| Compound | Space group | Case | Method | Remark | Result |
|---|---|---|---|---|---|
| gas-phase dissociative ionization e⁻ + YMeCl2 → YMeCl⁺ + Cl + 2 e⁻ | - | - | r2SCAN-D4//ωB97X-D3(BJ) | not checked against measurements | thermodynamic threshold (T = 0 K) 11.43 eV |
| amorphous InGaZnO4 of low density (5.24 g/cm³) | - | O atom (bonded to 2 In, 1 Ga and 1 Zn at 1.87 to 2.56 Å), defect-free, quenched sample 5 | r2SCAN with semicore states | such values missed their lab check; a learned potential made the glass | ¹⁷O quadrupole coupling constant (C_Q) 2.84 MHz |
| the reaction Al(dmap)(CH3)2* → Al(CH3)2* + dmap* on Al/Ni-terminated NiAl(110) | - | dmap: 1-dimethylamino-2-propoxide | rev-vdW-DF2 | this method missed its lab check; DFT didn't follow the whole path | transition-state energy relative to the adsorbed reactant 1.29 eV; apparent activation energy relative to the gas-phase reactant -0.14 eV |
| YCo2Si2 | I4/mmm | (101) top surface, current along [010], single crystal with fully diffuse surfaces | r2SCAN + a Boltzmann size-effect model | not checked against measurements; its bulk resistivity comes from a calculation that missed its lab check | thin-film resistivity at 295 K and 5 nm thickness 34.9 μΩ cm; thin-film resistivity at 295 K and 10 nm thickness 26.0 μΩ cm; thin-film resistivity at 295 K and 20 nm thickness 21.1 μΩ cm |